Simulation summary

formula & symmetry & case & theory & density of states within about 0.2 eV of the Fermi level [states/eV per atom] \\
\hline
PtPdZn4 & C2/m & (100) surface plane, film thickness 12.2 Å & r2SCAN+SOC & 0.257 \\
TaPt & P4/mmm & (110) surface plane, film thickness 17.8 Å & BEEF-vdW & 0.730 \\